Simulation summary

* Ag3PtHf2 [P4mm, no. 99]: r²SCAN mean Bader basin volume (Hf) 13.9 Å³, mean Bader basin volume (Pt) 22.3 Å³, mean Bader basin volume (Ag) 19.4 Å³
* MoO3 [P63, no. 173]: r²SCAN + SOC valence spin splitting 12 meV, conduction spin splitting 0.00 meV, conduction spin splitting coefficient α 0.07 eV Å